Crystal, Space group, System, Theory, Remark, Result, measured
MoReON3H2, Pm, -, r2SCAN+rVV10, -, net magnetization 0.00 μB/atom, -
Y3Bi5O8I8, Cmm2, -, HSE, -, calculated E_g^dir 3.11 eV, -
6H-RbMgCl3, -, -, r2SCAN+rVV10, -, self-trapping energy of the hole polaron 0.89 eV; depth of the hole polaron level 2.75 eV, -
tetragonal Ba2YCu3O6, P4/mmm, -, r²SCAN, the magnetic order is undecided, highest magnetic moment on any atom 0.19 Bohr magnetons; magnetization 0.00 T; Fermi-level spin polarization magnitude 0.00 %; energy change from FM to the most stable non-FM ordering -3 meV per magnetic atom, "ordered moment = 0.64 μB (single crystal, for Cu, neutron diffraction)"
Bi2Sn2O7, P212121, -, r²SCAN, -, net magnetization 0.00 μB/atom, -
MoAlGe, Cmcm, -, r²SCAN, -, net magnetization 0.00 μB/atom, -
Ag8C31N24S, P1, -, r2SCAN+D4, -, average volume per atom 15.1 A^3/atom, -
ordered NbPtIn0.75Ga0.25(311) slab, P-43m, -, GGA-PBEsol, may be polar, specific surface energy 2.05 J m⁻², -
CuAlSi2As4, I-4, -, r²SCAN, -, net magnetization 0.00 μB/atom, -
AlP, P4/nmm, -, r2SCAN+rVV10, -, B_0 33 GPa, AlP (F-43m): bulk modulus = 95 GPa
ordered Cs0.5K1.5SnCl4, P1, -, r2SCAN+rVV10, -, ΔE_f -1.85 eV per atom, -
Na2BaTh2N4, R-3m, -, r2SCAN+rVV10, -, ρ_calc 7.43 g/cm³; energy above the convex hull of competing phases 60 meV per atom; energy of cohesion 5.18 eV per atom, -
RaHfO3, Pm-3m, -, r²SCAN, -, net magnetization 0.00 μB/atom, -
KLaCuWO6, P21/m, -, HSE, -, calculated E_g^dir 3.85 eV; ρ_calc 6.45 g/cm³; energy above the convex hull of competing phases 45 meV per atom, -
La2Sn(103) slab, I4/mmm, -, r2SCAN+rVV10, -, specific surface energy 0.91 J m⁻², -
MgB2C2(112) slab, Cmce, -, GGA-PBEsol, -, specific surface energy 1.85 J m⁻², -
LiCu2AsS4, I-4, -, HSEsol, -, ΔE_f -0.52 eV per atom, -
SrSn2Se5, Pbam, -, HSE, -, calculated E_g^dir 0.89 eV; calculated fundamental gap including spin–orbit effects 0.80 eV, -
Si3B2N6, I-43m, -, r²SCAN, -, optical dielectric constant calculated with r2SCAN 3.67, -
CeBN2, P-1, "neutral Vac_N, N-rich", r²SCAN, -, ΔE_f 3.30 eV, -
BaLa3GeN2, Cmcm, -, r²SCAN, -, ΔE_f -1.08 eV per atom, -
PbNi2Re2TeO14, P3, start: r²SCAN, DFT (r2SCAN), -, band gap of the r2SCAN starting point for G0W0 1.93 eV, -
PdTiCl6, C2, -, r²SCAN, -, average volume per atom 35.0 A^3/atom, -
Sn3WO6, C2/c, -, GGA-PBEsol, -, ρ_calc 6.45 g/cm³; energy above the convex hull of competing phases 16 meV per atom, -